Calculated properties

Compound	Symmetry	Case	Functional	Remark	EA [eV]
Si4CGe3	P3m1	(11-20) surface, 9.2 Å thick film	HSE06	-	4.39
strontium zirconium tin oxide Sr2ZrSnO6	P2_1/c	(010) surface, 11.5 Å thick film	HISS	-	2.45
LiC2HO2	P-1	(010) surface, 4.7 Å thick film	PBEsol	-	3.38
CsNa2Bi intermetallic	Fm-3m	(110) surface, 5.7 Å thick film	PBEsol	-	2.04
yttrium scandium nitride YScN2	R-3m	(10-10) surface, 3.8 Å thick film	PBEsol	-	1.88
FrICl2	R-3m	(11-20) surface, 9.5 Å thick film	r²SCAN	-	3.61
Rb2TeSe2	Cmc2_1	(110) surface, 6.3 Å thick film	LDA	-	2.11
Ag2Cr2SiS6	C2/m	(010) surface, 10.2 Å film	WC	not the ground state	4.55
Tl5F3Br2	C2/m	(010) surface, 6.4 Å thick film	PBEsol	-	3.04
barium zinc selenide BaZnSe2	Pnma	(001) surface, 7.6 Å thick film	r²SCAN	-	2.77
lanthanum titanium oxide La2Ti2O7	-	thin film exposing the (110) face, thickness ≈ 12 Å, indices referred to the ordered cell	HISS	-	1.49
iron bismuth tin oxide FeBi2SnO6	P2_1/c	(010) surface, 9.0 Å thick film	r²SCAN	-	3.52